Calculated properties

Within PBEsol ΔSCF on r²SCAN+rVV10 geometries, a surface Pt atom (bonded to 9 Pt, and to Mo of the adsorbate; 0.1 Å above the adsorbate-free surface's top heavy atom) beside intact adsorbed MoO2Cl2 on bare Pt(111) (coverage 0.94 per nm²) (remark: its lab check passed, but had no case like this; partly dissociated, with a bond stretched by over 18%) is found to have a Pt 4f7/2 binding energy (referenced to the Fermi level, calibrated to one measured line) of 71.41 eV and a Pt 4f7/2 binding energy shift relative to the substrate peak of 0.35 eV.